First-principles data

crystal, symmetry, case, method, remark, result
lanthanum indium gallium oxide (La4InGa3O12), P-1, -, DFT-PBEsol, -, calculated band gap 3.39 eV
F3 Fr2 H1 Ni1, Fmm2, -, PET-MAD-S 1.6 (machine-learned potential), -, highest zone-centre vibration of the computed cell 1930 cm⁻¹; energy of mixing from Fr2NiH4 and Fr2NiF4 in the I4/mmm structure -20.36 meV/atom
(10-10) C1 Hf4 N3 surface, P-3m1, slab thickness = 5.5 Å, DFT-HSE06, -, work function 3.62 eV
Ag5Cu, P4/mmm, "(110) surface, 6.0 Å film", HISS, doubtful: it includes the strain energy of another functional's geometry, surface energy 0.93 J/m²
Fe4Co3Pd, I4/mmm, "(100) surface, 5.8 Å film", DFT-HSE06, doubtful: it includes the strain energy of another functional's geometry, surface energy 2.15 J/m²
NbRuIr2 intermetallic, P4/mmm, -, DFT-PBEsol, -, density of states within about 0.4 eV of the Fermi level 0.680 states/eV per atom
In3Sn5 intermetallic, Pmmm, -, HSE12, -, density of states within about 0.4 eV of the Fermi level 0.435 states/eV per atom
Ge1 O8 Sn1 Zn4, C2/m, "neutral Sn-on-Zn antisite (Sn_Zn) (6-fold site), 28-atom cell, μ_i = μ_i(pure element)", DFT (LDA), doubtful: it includes the strain energy of another functional's geometry, formation energy 2.59 eV